First-principles data

When CH₃CCHC(CH₂)O(ads) → CH₃CCHCCH₂(ads) + O(ads) on NiSi(111) with mixed Ni/Si termination is calculated with harmonic transition-state theory on rev-vdW-DF2 (remark: this method missed its lab check on barriers), the log10(k_1/s⁻¹), forward step, T = 200 °C is 2.2, the log10(k_1/s⁻¹), forward step, T = 300 °C is 4.2, the log10(k_1/s⁻¹), forward step, T = 400 °C is 5.7 and the log10 of the reverse rate coefficient in s⁻¹ per surface site at 300 °C, for unit coverages of the reacting species is -7.8.

We ran r²SCAN-D4//ωB97X-D3(BJ) on the gas-phase dissociation AsMe2(NHMe) → AsMe(NHMe) + CH3 (remark: not checked against measurements) and found that its bond dissociation energy at 0 K is 2.34 eV.

When nitrogen-site oxygen in beta-Si₃N₄ in P6₃/m (N site at Wyckoff 2c (3-fold axis), q = -1, without phonon–carrier scattering, defect density 1e20 cm⁻³) is calculated with r²SCAN + T-matrix and Boltzmann transport (remark: this method missed its lab check on dopants that give free carriers; the defect's scattering is probably a little low; this method makes the pure crystal's conductivity far too high), the in-plane (⊥ c) lattice thermal conductivity at 300 K is 85.8 W/m·K and the lattice thermal conductivity along the c axis at 300 K is 169 W/m·K.

When carbon in an interstitial position in TaN in P6̄m2 (another low site, C takes a site of N and pushes that atom out, C next to 1 N, host N displaced off the lattice sites, 0.61 Å from the nearest ideal N site) is calculated with r2SCAN, the shortest carbon-nitrogen distance is 1.30 angstrom.

When a vacancy of Si next to interstitial H in 3C-SiC in F-43m (3C polytype, charge -1, spin 1, about C3v symmetry, nucleus: Si with 4 C at 1.88 to 1.89 Å, 4.65 Å from the atom with the most spin, mean of 6 alike) is calculated with PBEsol on HSE06 geometries (remark: the isotropic part lacks core polarization), the Fermi-contact hyperfine coupling a for silicon-29 is -1.69 MHz and the silicon-29 dipolar hyperfine coupling constant (A∥ − A_iso)/2 is -0.47 MHz.

We ran r²SCAN+rVV10//rev-vdW-DF2 on CCHCHCCHC adsorbed on the Ni(111) surface (remark: the same calculation in rev-vdW-DF2 missed its lab check) and found that its formation energy relative to CH₄(g) and H₂(g) is 8.15 eV.

We ran HSE06 on r²SCAN geometries on an O atom (bonded to 3 In; 2.67 Å from the defect) at interstitial H (charge -1; as H on metal; nearest metals In at 1.8 Å, In at 2.0 Å, Ga at 3.2 Å, In at 3.3 Å and Zn at 3.5 Å) in amorphous oxide with a metal composition of In:Ga:Zn = 10:1:1 (remark: such values missed their lab check; a learned potential made the glass; usually not the lowest form at this charge) and found that its C_Q(¹⁷O) is 4.81 MHz.

We ran rev-vdW-DF2 on a 4-layer stack of BN in Ab Bc Cb Bc stacking (sites lettered from the bottom, anions in capitals) (remark: not checked against measurements) and found that its perpendicular separation of neighbouring atomic planes across the gap between layers 1 and 2 from the bottom is 3.273 angstrom, its perpendicular separation of neighbouring atomic planes across the gap between layers 2 and 3 from the bottom is 3.276 angstrom and its perpendicular separation of neighbouring atomic planes across the gap between layers 3 and 4 from the bottom is 3.284 angstrom.

We ran RPBE//r²SCAN+rVV10 on the reaction Zn* + 2 F* + NH3(g) → Zn vacancy + ZnF2(NH3)(g) at a top Zn atom (originally bonded to 5 F) on (110) ZnF₂ (A = 1.65 nm² per surface cell) (remark: not checked against measurements) and found that its overall energy of reaction per atom etched is 1.16 eV.

When Pt on Ga's site in wurtzite GaN in P63mc (neutral, 3 unpaired electrons, 1e20 defects/cm³, averaged over directions) is calculated with PBEsol (partly with r²SCAN force constants) + T-matrix and Boltzmann transport (remark: the same calculation in r2SCAN missed its lab check; leaves out scattering by the defect's spin or reorientation), the κ_lat at 300 K with the defects modeled as pure mass disorder is 105 W/m·K and the lattice thermal conductivity κ_L at 300 K including only the force-constant perturbation of the defect is 126 W/m·K.

When the etch step (*O)(*Si)(*SiH)SiH + HCl(g) → (*O)(*Si)SiHCl + *SiH2 (HCl breaking the Si-Si dimer bond; O inserted in one of its back bonds) on dimer-reconstructed Si(100)-(2×1) surface with each dimer atom capped by one H (A = 1.18 nm² per surface cell) is calculated with RPBE//r²SCAN+rVV10 (remark: r2SCAN+rVV10 missed its lab check on barriers), the intrinsic activation energy (relative to the adsorbed reactant) is 1.59 eV, the saddle-point energy relative to the separated reactants is 1.61 eV and the reverse activation energy is 2.34 eV.

When pseudomorphic Zn on clean Ti-terminated TiN(111) (2 atomic layers thick) is calculated with r²SCAN+rVV10 (remark: the slab's magnetism may be an artefact), the electron work function is 4.51 eV, the shortest interfacial bond length to substrate Ti is 2.75 angstrom, the mean Bader charge per first-layer atom is -0.46 e and the absolute Hirshfeld spin moment per atom of the top layer is 0.00 μB.

We ran RPBE on the Ru monomer on Cu(100) with a quarter of the first-layer atoms replaced by Pb (remark: the same calculation in r2SCAN+rVV10 missed its lab check on metal adatoms; the adatom is metastable, as it's lower once it enters or rearranges the surface; the added element's arrangement is assumed) and found that its adsorption energy referenced to the isolated gas-phase atom (negative if bound) is -3.009 eV.

When the gas-phase ion-pair formation e⁻ + InH(NMe2) → InH⁺ + NMe2⁻ + e⁻ is calculated with B2GP-PLYP-D3(BJ)//ωB97X-D3(BJ) (remark: not checked against measurements), the thermochemical threshold at 0 K is 8.60 eV.

When Ba-doped tetragonal (P42/nmc) ZrO₂ with Ba on 3.12% of cation sites and compensating vacancies on 1.56% of O sites (Zr₃₁BaO₆₃ SQS supercell, one configuration, matched to the polar phase's (111) plane at 0% biaxial strain, own lowest-energy orientation) is calculated with r2SCAN (remark: not checked against measurements), the shortest pseudocubic lattice parameter is 5.123 angstrom, the intermediate pseudocubic lattice parameter is 5.123 angstrom and the length of the longest pseudocubic cell edge is 5.243 angstrom.

We ran r²SCAN + transition-state theory with r²SCAN vibrations on an aluminum vacancy in Al₂Cu in I4/mcm (remark: this method missed its lab check on diffusion in compounds) and found that its log10 D_defect (cm²/s) at 300 °C, in-plane (⊥ c) is -7.3.